MoLa4SbSe2 in P2/m | HISS | mean atomic volume: 31 Å^3/atom